Calculations on 2H-CdI2 (P-3m1) with LAK (remark: doubtful: it includes the strain energy of another functional's geometry) yield a ΔHf of -0.92 eV/atom. Measurements on it find a formation enthalpy of -48 kcal/mol (CdI2 type, 298 K). Calculations on a sheet of Bi2Te3 (R-3m) (2 layers) with PBE+rVV10L yield an energy of cleavage of 0.31 J m⁻².